DFT results

DFT (LDA) predicts that UAu2 in P6/mmm (remark: not the ground state) has a net spin moment of 0.67 μB per atom.

DFT-HSE06 gives beryllium diphosphide (BeP₂) in P2₁/c (pressure: 5 GPa) a unit-cell edge length a of 8.032 angstrom, a lattice constant b of 6.742 angstrom, a c of 6.929 angstrom, a calculated density of 2.573 g/cm³, a mean nearest-neighbour distance of 2.099 angstrom and a minimum first-shell distance around Be of 2.085 angstrom. When BeP2 (phase not stated) at ambient pressure is measured, the density is 2.49 g/cm³.

PBEsol+DMFT gives LuNi₆Se₈ in Fm3̄m (at the lattice parameters of LuCu₆Se₈) a maximum dynamically screened moment of a d shell in the paramagnetic state of 0.862 μB, an instantaneous d-shell moment (maximum over sites) of 1.117 μB and a QP mass enhancement of 4.407.

SOGGA predicts that Mg₂SiSe₄ in P3̄m1 has a median of the energy distribution of optical transitions of 5.506 eV.

DFT (LDA) gives AgCuF₆ in P312 a cell volume per atom of 11.2 A^3/atom.

PET-OMAD-S (machine-learned potential) gives ZrGaMg₂ in I4/mmm a bulk modulus K of 59 GPa.

DFT-HSE06 predicts that Y4Pb3Si5 in C2 has a near-Fermi-level density of states (DOS, window half-width ≈ 0.4 eV) of 0.362 states/eV per atom.

PBEsol+SOC gives BaAu₂ in P6/mmm (at the lattice parameters of BaGe₂) a near-Fermi-level density of states (DOS, window half-width ≈ 0.2 eV) of 0.492 states/eV per atom.

revTPSS gives Ag₃Sn in P6₃/mmc an E_f of -0.08 eV atom⁻¹. Experiment gives Ag3Sn (ε, Pmmn) a formation enthalpy of -16.7 kJ/mol (298 K, nominal composition Ag0.744Sn0.256, tin solution calorimetry).

MACE-MPA-0 (machine-learned potential) gives Co9AgCu2 in P-1 (-1.5% biaxial strain in the (001) plane) an E_strain of 4.290 meV atom⁻¹ and a mean in-plane stress σ∥ (positive = tensile) of -3.971 GPa.

DFT-PBEsol gives NbAu2 in P6/mmm (+1% biaxial strain in the (0001) plane) a near-Fermi-level density of states (DOS, window half-width ≈ 0.2 eV) of 0.326 states/eV per atom, an E_strain of 4.511 meV atom⁻¹ and a mean in-plane stress σ∥ (positive = tensile) of 4.401 GPa.

DFT-PBEsol gives Cu₂MnI₄ in Fmm2 (at the lattice parameters of Cu₂CoI₄) a maximum local spin moment of 4.080 μB.

DFT-r2SCAN gives InAl2 in P-3m1 (-1% biaxial strain in the (0001) plane) a cell volume per atom of 19.2 A^3/atom.

DFT-PBEsol gives cobalt disilicide (CoSi₂) in P6/mmm an E_f of 0.24 eV atom⁻¹. As measured, CoSi2 (CaF2 type, Fm-3m) has a formation enthalpy of -0.341 eV/atom (298 K).

DFT-HSE06 predicts that Cr₃Sn in Pm3̄n has an E_f of 1.13 eV atom⁻¹.

HSEsol gives La₃YAl₂O₉ in P3m1 a calculated electronic band gap of 3.65 eV.

DFT-r2SCAN gives Re₅Fe in Cmmm (remark: doubtful: two programs disagree under PBEsol) a net spin moment of 0.36 μB per atom.

DFT-PBEsol predicts that Sc₅BiSe₄ in Immm has a cell volume per atom of 20.9 A^3/atom.

PET-OMat-S (machine-learned potential) gives BiTiF6 in R-3 (-0.75% uniaxial strain along [0001]) (remark: doubtful: it relaxed to a cell whose proportions differ from the given one's by over 8%) a cell volume per atom of 18.1 A^3/atom.

DFT-PBEsol predicts that BaSrLaTaO₆ in Cm has an electron effective mass m* of 0.87 mₑ.

DFT-PBEsol gives Hf₅Mn₄Cu in P4/mmm (-2.4% axial strain in the [110] direction) a net spin moment of 0.19 μB per atom.

PET-OMat-S (machine-learned potential) predicts that Nb4Mn in I4/m has a min. optical phonon freq. at Γ (imag. as negative) of 143.5 cm⁻¹.

DFT-PBEsol predicts that Ag₄Al₅ in P1̄ (remark: without LO-TO splitting) has a highest phonon wavenumber at q = 0 (without LO–TO splitting) of 311 cm⁻¹.

DFT-HSE06 gives Y2NiAl4Si2 in I4/mmm (remark: doubtful: it includes the strain energy of another functional's geometry) an E_f of -0.69 eV atom⁻¹.